Calculated properties

Calculations on one He atom on free-standing monolayer 1H-WSe2 with two Se vacancies, one in each face and as close as they can be with RPBE-D3(0) on r2SCAN+rVV10 geometries (remark: r2SCAN+rVV10 missed its lab check on the few such cases measured; bonds of the sheet break open; partly strain, at r2SCAN+rVV10's lattice constant) yield an energy relative to the free gas (at the transition state for passing through) of 4.36 eV and a barrier to pass through the sheet from its physisorption well of 4.40 eV.

Calculations on a 3-atom Sn cluster on bare MgO(100) (lowest form found, unreacted with the surface) with rev-vdW-DF2 (remark: the same calculation in r2SCAN+rVV10 missed its lab check; the program warned about an electronic state) yield a binding energy per atom against free atoms (positive if bound) of 2.37 eV.

With r2SCAN+rVV10, we obtain for a shorted capacitor of tetragonal (P4mm) PbZr0.5Ti0.5O3 (001) between SrO-ended SrMoO3(001) electrodes (17 cation planes thick, ending in (Zr,Ti)O2, ordered alloy, cubic perovskite SrMoO3 strained to fit the film, abrupt single-domain model, at the interface that the polarization points away from) (remark: not checked against measurements) an areal density of contacts from the film's O to the electrode's Sr of 25.2 per nm², a shortest length of contacts from the film's O to the electrode's Sr of 2.57 Å, a mean length of contacts from the film's O to the electrode's Sr of 2.57 Å, an areal density of contacts from the film's Zr to the electrode's Sr of 12.6 per nm², a shortest length of contacts from the film's Zr to the electrode's Sr of 3.41 Å and a mean length of contacts from the film's Zr to the electrode's Sr of 3.41 Å.

Calculations on the mercury tantalum sulfide HgTaS2 (space group No. 166) (r2SCAN-optimized geometry) with HSE06 + Boltzmann transport with a constant mean free path (remark: the same calculation in r2SCAN missed its lab check; without dispersion, so weakly bound layers or chains may lie too far apart; the lattice has imaginary phonons at 295 K in one or more functionals; so anisotropic that a polycrystal's value can lie far from the mean) yield an ordinary weak-field Hall coefficient at 295 K (negative if electron-like) (field along a) of -1.66 ×10⁻¹⁰ m³/C, an ordinary weak-field Hall coefficient at 295 K (negative if electron-like) (field along c) of -3.68 ×10⁻¹⁰ m³/C and an ordinary weak-field Hall coefficient at 295 K (negative if electron-like) (averaged over directions) of -2.33 ×10⁻¹⁰ m³/C.

Calculations on the gas-phase reaction Cu(hfac)(cod) → Cu(hfac) + cod (cod: 1,5-cyclooctadiene, hfac: hexafluoroacetylacetonate) with ωB97M(2)//PBE0-D3(BJ) (remark: not checked against measurements) yield a reaction enthalpy at 298 K of 202.7 kJ/mol.

Calculations on an O atom (bonded to 1 Ga and 3 Zn; 3.48 Å from the defect) at an O vacancy (charge 0; the missing O was bonded to 1 In, 1 Ga and 1 Zn; nearest metals Ga at 1.7 Å, In at 1.8 Å, Zn at 2.5 Å, Zn at 3.3 Å and Zn at 3.5 Å) in amorphous In-Ga-Zn oxide (In:Ga:Zn = 1:3:6) with HSE06 on r2SCAN geometries (remark: such values missed their lab check; a learned potential made the glass) yield a quadrupole coupling C_Q of ¹⁷O of -2.74 MHz.

With r2SCAN on r2SCAN+rVV10 geometries, we obtain for an O atom (bonded to 2 O) of intact adsorbed O3 on amorphous InGaZnO4 with 6.9 OH per nm² (coverage 0.86 per nm²) (remark: one small patch, and a learned potential made the glass; the surface is metastable, as it has a lower form; a bond of the surface opens; less sure, as electrons probably drifted into a level that the hole pulls down) a Bader charge of O (with the core hole, counting its charge) of 0.02 e and an adsorbate's gain of Bader electrons with the core hole (which overstates the charge transfer) of 0.43.

With transition-state theory on r2SCAN+rVV10, we obtain for the reaction [C6H5O]* + MoO2Cl2 → Cl* + [C6H5O]MoO2Cl at a full inhibitor layer of phenol (bound by phenol + OH* → C6H5O* + H2O; 3.6 per nm²) on amorphous Al2O3 film surface with an areal OH density of 7.2/nm² (1.11 nm² slab cell, gas phase at 10 Pa) (remark: not checked against measurements; from a constrained structure, not a true saddle; one patch of a glass that a learned potential made; the products lie above the transition state; the slab has a lower form; with estimated vibrations) a log10 of the net rate per site in s⁻¹, ignoring competing reactions (250 °C) of -2.9, a log10 of the net rate per site in s⁻¹, ignoring competing reactions (400 °C) of -2.5 and a log10 of the net rate per site in s⁻¹, ignoring competing reactions (550 °C) of -2.2.

With DFT-HSE06, we obtain for the Cr_Bi defect in α-Bi2Te3 (chemical potentials referenced to the elemental phases) (remark: a hybrid suits this metal reservoir poorly; not checked against measurements) a formation energy with Fermi level in mid gap of -0.33 eV, a most stable charge with Fermi level in mid gap of 0.00 e, a formation energy with Fermi level at valence band top (charge 0) of -0.33 eV and a formation energy with Fermi level at valence band top (charge -1) of 0.23 eV.

Calculations on (Ga, F) co-substituted perovskite CaTiO3 (1 Ga on Ti sites and 1 F on O sites per 8 formula units) (most stable configuration found, fully relaxed, P1 symmetry, pseudocubic a ≤ b ≤ c) with r2SCAN+rVV10 (remark: not checked against measurements; functionals disagree on how polar it is; includes local shifts around the defects) yield a mean polar displacement of Ti along a of 0.011 Å, a mean polar displacement of Ti along b of 0.004 Å and a mean polar displacement of Ti along c of 0.049 Å.

With scalar-relativistic MP2, we obtain for an isolated system of one neutral selenium atom and one neutral tellurium atom (state: lowest found, energy reference: free atoms) (remark: not checked against measurements) an interaction energy (1.3 Å apart) of 58.62 eV, an interaction energy (1.4 Å apart) of 38.28 eV, an interaction energy (1.5 Å apart) of 24.22 eV, an interaction energy (1.6 Å apart) of 14.52 eV, an interaction energy (1.8 Å apart) of 3.438 eV and an interaction energy (2 Å apart) of -1.315 eV.

Calculations on the reaction Ga* + F* + HCl(g) → GaCl* + HF(g) at the added Ga atom (originally bonded to 6 F) on GaF3(01-12) carrying one additional GaF3 formula unit (lateral cell area of 2.01 nm²) with rev-vdW-DF2//r2SCAN+rVV10 (remark: not checked against measurements) yield a reaction energy of the ligand's uptake of -0.34 eV.